First-principles data

HSE06 predicts that O vacancy decorated with 2 F atoms near the amorphous Al$_2$O$_3$/amorphous SiO$_2$ interface (0.6 Å into the a-Al$_2$O$_3$ from interface 1) (remark: one site in one model; a lower structure may be missing; not checked against measurements) has a binding energy (positive if bound) relative to 2 separate atoms of interstitial F 4.7 Å into the amorphous SiO$_2$, Fermi level at the VBM of amorphous Al$_2$O$_3$ of 1.36 eV.